Calculations on scandium-doped tetragonal HfO2 (space group P42/nmc) with Sc on 6.25% of its cation sites and compensating vacancies on 1.56% of its O sites (epitaxial constraint: polar phase (111), biaxial strain +1%, orientation of lowest energy for this phase, 1 SQS, Hf30Sc2O63) with r2SCAN+rVV10 (remark: not checked against measurements; the tetragonal cell is distorted, and is tetragonal only on average) yield a smallest pseudocubic lattice constant of 5.047 Å, a bpc (apc ≤ bpc ≤ cpc) of 5.098 Å and a largest pseudocubic lattice parameter of 5.156 Å.

Calculations on Cr-doped m-Hf0.5Zr0.5O2 (P21/c), 12.5 cat% Cr, with 3.12% compensating O vacancies (fully relaxed Hf14Zr14Cr4O62 supercell, one special quasi-random structure) with HSE06 (remark: not checked against measurements) yield a smallest pseudocubic lattice constant of 5.096 Å, a bpc (apc ≤ bpc ≤ cpc) of 5.168 Å and a largest pseudocubic lattice parameter of 5.258 Å.

With r2SCAN+rVV10, we obtain for Ce-doped tetragonal HfO2 (P42/nmc) with 12.5% of the cation sites substituted (epitaxial constraint: polar phase (001), biaxial strain 0%, orientation of lowest energy for this phase, 1 SQS, Hf28Ce4O64) (remark: not checked against measurements; the tetragonal cell is distorted, and is tetragonal only on average) a smallest pseudocubic lattice constant of 5.073 Å, a bpc (apc ≤ bpc ≤ cpc) of 5.115 Å and a largest pseudocubic lattice parameter of 5.272 Å.

With LDA, we obtain for the antipolar Pbca phase of Hf0.5Zr0.5O2 with La substituted on 6.25% of the cation sites and 1.56% of the O sites vacant for charge compensation (epitaxial constraint: polar phase (001), biaxial strain -3%, orientation of lowest energy for this phase, 1 SQS, Hf15Zr15La2O63) (remark: not checked against measurements) a smallest pseudocubic lattice constant of 4.872 Å, a bpc (apc ≤ bpc ≤ cpc) of 5.068 Å and a largest pseudocubic lattice parameter of 5.271 Å.

Calculations on antipolar Pbca Hf0.5Zr0.5O2 co-doped with 3.12% Gd on the cation sublattice and 1.56% F on the anion sublattice (fully relaxed Zr16Hf15GdO63F supercell, one special quasi-random structure) with PBEsol (remark: not checked against measurements) yield a smallest pseudocubic lattice constant of 5.020 Å, a bpc (apc ≤ bpc ≤ cpc) of 5.075 Å and a largest pseudocubic lattice parameter of 5.243 Å.

With LDA, we obtain for Y/Mo co-doped tetragonal ZrO2 (P42/nmc) with 12.5% Y and 6.25% Mo on the cation sites (fully relaxed Zr26Y4Mo2O64 supercell, one special quasi-random structure) (remark: not checked against measurements) a smallest pseudocubic lattice constant of 5.058 Å, a bpc (apc ≤ bpc ≤ cpc) of 5.085 Å and a largest pseudocubic lattice parameter of 5.121 Å.

Calculations on the P21/c monoclinic phase of HfO2 with Ca dopants on 3.12% of cation sites and Nb co-dopants on 6.25% (fully relaxed Hf29Nb2CaO64 supercell, one special quasi-random structure) with PBEsol (remark: not checked against measurements) yield a smallest pseudocubic lattice constant of 5.097 Å, a bpc (apc ≤ bpc ≤ cpc) of 5.175 Å and a largest pseudocubic lattice parameter of 5.272 Å.

With r²SCAN, we obtain for polar orthorhombic (Pca21) Hf0.5Zr0.5O2 (clamped to the polar phase's (001) plane at 0% biaxial strain, in its own lowest orientation, one quasi-random Hf16Zr16O64 cell) (remark: not checked against measurements) a smallest pseudocubic lattice constant of 5.051 Å, a bpc (apc ≤ bpc ≤ cpc) of 5.078 Å and a largest pseudocubic lattice parameter of 5.267 Å.

Calculations on monoclinic (P21/c) ZrO2 with Fe on 12.5% of the cation sites and compensating vacancies on 3.12% of the O sites (stress-free, one quasi-random Zr28Fe4O62 cell) with PBEsol (remark: not checked against measurements) yield a smallest pseudocubic lattice constant of 5.095 Å, a bpc (apc ≤ bpc ≤ cpc) of 5.192 Å and a largest pseudocubic lattice parameter of 5.267 Å.

Calculations on tetragonal (P42/nmc) ZrO2 with Y on 6.25% of the cation sites and compensating vacancies on 1.56% of the O sites (clamped to the polar phase's (001) plane at +1% biaxial strain, in its own lowest orientation, one quasi-random Zr30Y2O63 cell) with r2SCAN+rVV10 (remark: not checked against measurements) yield a smallest pseudocubic lattice constant of 5.072 Å, a bpc (apc ≤ bpc ≤ cpc) of 5.127 Å and a largest pseudocubic lattice parameter of 5.333 Å.

With PBEsol, we obtain for scandium and tantalum co-doped Hf0.5Zr0.5O2, antipolar orthorhombic phase (Pbca), at 3.12% and 3.12% of cation sites, respectively (fully relaxed Hf15Zr15ScTaO64 supercell, one special quasi-random structure) (remark: not checked against measurements) a smallest pseudocubic lattice constant of 5.000 Å, a bpc (apc ≤ bpc ≤ cpc) of 5.054 Å and a largest pseudocubic lattice parameter of 5.226 Å.

With r2SCAN+rVV10, we obtain for Ti-doped tetragonal ZrO2 (P42/nmc) with 3.12% of the cation sites substituted (fully relaxed Zr31TiO64 supercell, one special quasi-random structure) (remark: not checked against measurements) a smallest pseudocubic lattice constant of 5.077 Å, a bpc (apc ≤ bpc ≤ cpc) of 5.077 Å and a largest pseudocubic lattice parameter of 5.199 Å.

With r²SCAN, we obtain for Ce-doped tetragonal ZrO2 (P42/nmc) with 6.25% of the cation sites substituted (epitaxial constraint: polar phase (001), biaxial strain +2%, orientation of lowest energy for this phase, 1 SQS, Zr30Ce2O64) (remark: not checked against measurements; the tetragonal cell is distorted, and is tetragonal only on average) a smallest pseudocubic lattice constant of 5.171 Å, a bpc (apc ≤ bpc ≤ cpc) of 5.200 Å and a largest pseudocubic lattice parameter of 5.411 Å.

With LDA, we obtain for gadolinium-doped tetragonal Hf0.5Zr0.5O2 (space group P42/nmc) with Gd on 18.8% of its cation sites and compensating vacancies on 4.69% of its O sites (fully relaxed Hf13Zr13Gd6O61 supercell, one special quasi-random structure) (remark: not checked against measurements; the tetragonal cell is distorted, and is tetragonal only on average; nearer to cubic than to tetragonal) a smallest pseudocubic lattice constant of 5.087 Å, a bpc (apc ≤ bpc ≤ cpc) of 5.095 Å and a largest pseudocubic lattice parameter of 5.096 Å.

With r²SCAN, we obtain for monoclinic P21/c HfO2 doped with 12.5% Ti on the cation sites (epitaxial constraint: polar phase (111), biaxial strain -2%, orientation of lowest energy for this phase, 1 SQS, Hf28Ti4O64) (remark: not checked against measurements; the monoclinic phase is strongly distorted) a smallest pseudocubic lattice constant of 5.007 Å, a bpc (apc ≤ bpc ≤ cpc) of 5.115 Å and a largest pseudocubic lattice parameter of 5.338 Å.

With r2SCAN+rVV10, we obtain for scandium- and hydrogen-doped tetragonal HfO2 (space group P42/nmc) with Sc on 3.12% of the cation sites and H on 1.56% of the anion sites (fully relaxed Hf31ScO63H supercell, one special quasi-random structure) (remark: not checked against measurements) a smallest pseudocubic lattice constant of 5.045 Å, a bpc (apc ≤ bpc ≤ cpc) of 5.045 Å and a largest pseudocubic lattice parameter of 5.169 Å.

Calculations on antipolar orthorhombic (Pbca) ZrO2 with La on 12.5% of the cation sites, Ge on 6.25% of the cation sites and compensating vacancies on 3.12% of the O sites (stress-free, one quasi-random Zr26La4Ge2O62 cell) with PBEsol (remark: not checked against measurements; the antipolar phase is strongly distorted) yield a smallest pseudocubic lattice constant of 5.119 Å, a bpc (apc ≤ bpc ≤ cpc) of 5.152 Å and a largest pseudocubic lattice parameter of 5.251 Å.

Calculations on scandium-doped tetragonal HfO2 (space group P42/nmc) with Sc on 12.5% of its cation sites and compensating vacancies on 3.12% of its O sites (epitaxial constraint: polar phase (111), biaxial strain 0%, orientation of lowest energy for this phase, 1 SQS, Hf28Sc4O62) with r2SCAN+rVV10 (remark: not checked against measurements; the tetragonal cell is distorted, and is tetragonal only on average) yield a smallest pseudocubic lattice constant of 5.061 Å, a bpc (apc ≤ bpc ≤ cpc) of 5.064 Å and a largest pseudocubic lattice parameter of 5.145 Å.

With LDA, we obtain for ZrO2 (Pca2₁) (on a (001) polar-phase template at -2% epitaxial strain, each phase in its own minimum-energy orientation) (remark: not checked against measurements) a smallest pseudocubic lattice constant of 4.916 Å, a bpc (apc ≤ bpc ≤ cpc) of 5.109 Å and a largest pseudocubic lattice parameter of 5.232 Å.

With LDA, we obtain for Lu/Nb co-doped tetragonal Hf0.5Zr0.5O2 (P42/nmc) with 12.5% Lu and 12.5% Nb on the cation sites (fully relaxed Hf12Zr12Lu4Nb4O64 supercell, one special quasi-random structure) (remark: not checked against measurements) a smallest pseudocubic lattice constant of 5.030 Å, a bpc (apc ≤ bpc ≤ cpc) of 5.047 Å and a largest pseudocubic lattice parameter of 5.102 Å.

With r²SCAN, we obtain for monoclinic (P21/c) ZrO2 with Y on 12.5% of the cation sites and compensating vacancies on 3.12% of the O sites, with the dopants filling adjacent cation planes in turn, normal to the polar phase's a axis (variable-cell relaxation to zero stress, Zr28Y4O62 supercell) a smallest pseudocubic lattice constant of 5.203 Å, a bpc (apc ≤ bpc ≤ cpc) of 5.232 Å and a largest pseudocubic lattice parameter of 5.365 Å.

With PBEsol, we obtain for antipolar o-ZrO2 (Pbca) with Ge substituted at 6.25% of the cation sites (epitaxial constraint: polar phase (001), biaxial strain +1%, orientation of lowest energy for this phase, 1 SQS, Zr30Ge2O64) (remark: not checked against measurements) a smallest pseudocubic lattice constant of 4.958 Å, a bpc (apc ≤ bpc ≤ cpc) of 5.083 Å and a largest pseudocubic lattice parameter of 5.332 Å.

Calculations on calcium-doped tetragonal HfO2 (space group P42/nmc) with Ca on 3.12% of its cation sites and compensating vacancies on 1.56% of its O sites (fully relaxed Hf31CaO63 supercell, one special quasi-random structure) with HSE06 (remark: not checked against measurements; the tetragonal cell is distorted, and is tetragonal only on average) yield a smallest pseudocubic lattice constant of 5.073 Å, a bpc (apc ≤ bpc ≤ cpc) of 5.088 Å and a largest pseudocubic lattice parameter of 5.198 Å.

With PBEsol, we obtain for scandium-doped tetragonal HfO2 (space group P42/nmc) with Sc on 6.25% of its cation sites and compensating vacancies on 1.56% of its O sites (fully relaxed Hf30Sc2O63 supercell, one special quasi-random structure) (remark: not checked against measurements) a smallest pseudocubic lattice constant of 5.045 Å, a bpc (apc ≤ bpc ≤ cpc) of 5.045 Å and a largest pseudocubic lattice parameter of 5.144 Å.

Calculations on the P21/c monoclinic phase of HfO2 with Al dopants on 6.25% of cation sites and Nb co-dopants on 6.25% (epitaxial constraint: polar phase (001), biaxial strain 0%, orientation of lowest energy for this phase, 1 SQS, Hf28Al2Nb2O64) with LDA (remark: not checked against measurements) yield a smallest pseudocubic lattice constant of 4.941 Å, a bpc (apc ≤ bpc ≤ cpc) of 5.179 Å and a largest pseudocubic lattice parameter of 5.182 Å.

Calculations on Si-doped tetragonal Hf0.5Zr0.5O2 (P42/nmc) with 6.25% of the cation sites substituted (epitaxial constraint: polar phase (111), biaxial strain +1%, orientation of lowest energy for this phase, 1 SQS, Hf15Zr15Si2O64) with PBEsol (remark: not checked against measurements; the tetragonal cell is distorted, and is tetragonal only on average) yield a smallest pseudocubic lattice constant of 5.026 Å, a bpc (apc ≤ bpc ≤ cpc) of 5.107 Å and a largest pseudocubic lattice parameter of 5.189 Å.

Calculations on polar orthorhombic (Pca21) HfO2 with Sr on 3.12% of the cation sites and compensating vacancies on 1.56% of the O sites (clamped to the polar phase's (001) plane at -1% biaxial strain, in its own lowest orientation, one quasi-random Hf31SrO63 cell) with r2SCAN+rVV10 (remark: not checked against measurements) yield a smallest pseudocubic lattice constant of 4.972 Å, a bpc (apc ≤ bpc ≤ cpc) of 5.100 Å and a largest pseudocubic lattice parameter of 5.191 Å.

With r²SCAN, we obtain for the P21/c monoclinic phase of HfO2 with In dopants on 6.25% of cation sites and Ta co-dopants on 6.25% (fully relaxed Hf28In2Ta2O64 supercell, one special quasi-random structure) (remark: not checked against measurements) a smallest pseudocubic lattice constant of 5.111 Å, a bpc (apc ≤ bpc ≤ cpc) of 5.177 Å and a largest pseudocubic lattice parameter of 5.295 Å.

Calculations on the P21/c monoclinic phase of ZrO2 with Y dopants on 6.25% of cation sites and Ta co-dopants on 6.25% (epitaxial constraint: polar phase (001), biaxial strain +2%, orientation of lowest energy for this phase, 1 SQS, Zr28Y2Ta2O64) with PBEsol (remark: not checked against measurements) yield a smallest pseudocubic lattice constant of 5.152 Å, a bpc (apc ≤ bpc ≤ cpc) of 5.160 Å and a largest pseudocubic lattice parameter of 5.366 Å.

Calculations on tetragonal (P42/nmc) ZrO2 co-doped with Y on 6.25% and Ce on 3.12% of the cation sites, with compensating vacancies on 1.56% of the O sites (fully relaxed Zr29Y2CeO63 supercell, one special quasi-random structure) with r²SCAN yield a smallest pseudocubic lattice constant of 5.123 Å, a bpc (apc ≤ bpc ≤ cpc) of 5.131 Å and a largest pseudocubic lattice parameter of 5.207 Å.

With r²SCAN, we obtain for gadolinium-doped tetragonal ZrO2 (space group P42/nmc) with Gd on 12.5% of its cation sites and compensating vacancies on 3.12% of its O sites (epitaxial constraint: polar phase (111), biaxial strain +2%, orientation of lowest energy for this phase, 1 SQS, Zr28Gd4O62) (remark: not checked against measurements; the tetragonal cell is distorted, and is tetragonal only on average) a smallest pseudocubic lattice constant of 5.191 Å, a bpc (apc ≤ bpc ≤ cpc) of 5.200 Å and a largest pseudocubic lattice parameter of 5.249 Å.

With LDA, we obtain for Ce-doped tetragonal HfO2 (P42/nmc) with 6.25% of the cation sites substituted (epitaxial constraint: polar phase (111), biaxial strain +1%, orientation of lowest energy for this phase, 1 SQS, Hf30Ce2O64) (remark: not checked against measurements; the tetragonal cell is distorted, and is tetragonal only on average) a smallest pseudocubic lattice constant of 5.039 Å, a bpc (apc ≤ bpc ≤ cpc) of 5.052 Å and a largest pseudocubic lattice parameter of 5.156 Å.